Computed values

WC predicts that C40 VSi2 (P6222) (+2% biaxial strain in the (11-20) plane) has a near-Fermi-level density of states (DOS, window half-width ≈ 0.2 eV) of 0.611 states/eV per atom.
DFT (LDA) predicts that Rh2Cu (I4/mmm, no. 139) has a near-Fermi-level density of states (DOS, window half-width ≈ 0.2 eV) of 1.346 states/eV per atom and a Fermi velocity averaged over the Fermi surface of 3.347 10⁵ m/s.
PET-MAD-S 1.6 (machine-learned potential) gives Ta2SiC (R-3m) an E_form of -0.51 eV atom⁻¹.
G0W0+BSE gives K2GeBr4 (C2/m, no. 12) (in the K2SnBr4 lattice) a lowest direct exciton binding energy of 0.679 eV and an index of refraction n at a wavelength of 589 nm accounting for electron-hole attraction of 2.064.